Computed values

Calculations on Ir₂Os [I4/mmm] with r²SCAN+rVV10 yield a B0 of 403 GPa. Calculations on In₂Mg₂Se₅ [R3m] with r²SCAN+rVV10 yield a mean atomic volume of 25.5 Å3/atom. Calculations on GaNa₂F₅ [Cmcm] with DFT (r2SCAN) yield a B0 of 51 GPa. Calculations on MgTe [R3̄] with r²SCAN+rVV10 yield a B0 of 26 GPa.